DFT results

## hexagonal ScZn₄Ga in P6/mmm
DFT-r2SCAN results
mean Bader basin volume (Sc): 11.1 Å³
mean Bader basin volume (Zn): 16.5 Å³
mean Bader basin volume (Ga): 18.7 Å³

## hexagonal Sc₆WSb₂ in P-62m
DFT-r2SCAN results
mean Bader basin volume (Sc): 13.4 Å³
mean Bader basin volume (W): 46.1 Å³
mean Bader basin volume (Sb): 40.0 Å³

## rhombohedral Lu₆WO₁₂ in R-3
DFT-r2SCAN results
mean Bader basin volume (Lu): 11.8 Å³
mean Bader basin volume (W): 8.7 Å³
mean Bader basin volume (O): 13.6 Å³

## orthorhombic C₂H₈I₃N in Pccn
r²SCAN+rVV10 results
mean Bader basin volume (C): 10.4 Å³
mean Bader basin volume (H): 5.8 Å³
mean Bader basin volume (N): 10.2 Å³
mean Bader basin volume (I): 47.7 Å³

## monoclinic K₃NaHf₂O₆ in C2/m
DFT-r2SCAN results
mean Bader basin volume (K): 17.3 Å³
mean Bader basin volume (Na): 7.9 Å³
mean Bader basin volume (Hf): 10.3 Å³
mean Bader basin volume (O): 15.3 Å³

## hexagonal Y₈CoIn₃ in P6₃mc
DFT-r2SCAN results
mean Bader basin volume (Y): 20.0 Å³
mean Bader basin volume (Co): 36.8 Å³
mean Bader basin volume (In): 44.5 Å³

## orthorhombic CuHgTeCl in Pbam
r²SCAN+rVV10 results
mean Bader basin volume (Cu): 17.0 Å³
mean Bader basin volume (Hg): 26.0 Å³
mean Bader basin volume (Te): 33.4 Å³
mean Bader basin volume (Cl): 29.2 Å³

## Ti4GeN3 in P63/mmc
DFT-r2SCAN results
mean Bader basin volume (Ti): 8.5 Å³
mean Bader basin volume (Ge): 20.6 Å³
mean Bader basin volume (N): 11.3 Å³

## triclinic IrSi₃As₂ in P1
DFT-r2SCAN results
mean Bader basin volume (Ir): 22.5 Å³
mean Bader basin volume (Si): 13.1 Å³
mean Bader basin volume (As): 23.3 Å³

## monoclinic K₂Cu₂CrTe₄ in C2/m
r²SCAN+rVV10 results
mean Bader basin volume (K): 21.4 Å³
mean Bader basin volume (Cu): 14.8 Å³
mean Bader basin volume (Cr): 12.5 Å³
mean Bader basin volume (Te): 38.7 Å³

## monoclinic TiCr₅P₃ in P2₁/m
DFT-r2SCAN results
mean Bader basin volume (Ti): 10.7 Å³
mean Bader basin volume (Cr): 10.5 Å³
mean Bader basin volume (P): 17.5 Å³

## orthorhombic cesium tetrachlorogallate (CsGaCl₄) in Pnma
r²SCAN+rVV10 results
mean Bader basin volume (Cs): 38.6 Å³
mean Bader basin volume (Ga): 10.8 Å³
mean Bader basin volume (Cl): 34.5 Å³

## monoclinic Cs₇Cu₆F₁₉ in P2₁/c
r²SCAN+U results
mean Bader basin volume (Cs): 33.2 Å³
mean Bader basin volume (Cu): 9.1 Å³
mean Bader basin volume (F): 14.5 Å³

## orthorhombic magnesium tellurite (MgTeO₃) in Pnma
DFT-r2SCAN results
mean Bader basin volume (Mg): 4.9 Å³
mean Bader basin volume (Te): 18.1 Å³
mean Bader basin volume (O): 15.1 Å³

## Na3MoO4(IO3) in P-1
DFT-r2SCAN results
mean Bader basin volume (Na): 8.7 Å³
mean Bader basin volume (Mo): 11.5 Å³
mean Bader basin volume (I): 17.2 Å³
mean Bader basin volume (O): 18.2 Å³

## LaCeBe26 in F432
DFT-r2SCAN results
mean Bader basin volume (La): 20.0 Å³
mean Bader basin volume (Ce): 19.3 Å³
mean Bader basin volume (Be): 9.2 Å³